Calculated properties

[DFT (r2SCAN)] Cu6ZnGa2 in C2/m: elastic constant (C46) = -6.7 GPa
[DFT (r2SCAN)] Co2HfGe in #63: mean Bader charge (Co) = -0.53 e, mean Bader charge (Hf) = 1.59 e, mean Bader charge (Ge) = -0.54 e